Computed values

r²SCAN run on interstitial metal atom, W, in a-SiN:H with hydrogen concentration of 20 at.%, charge state +4, averaged over the lowest-energy site in each cell (remark: this method missed its lab check; the glass is a bond-switching model; the guest binds to a flaw of the glass in some cells) finished: nearest-neighbor distance of W = 1.91 Å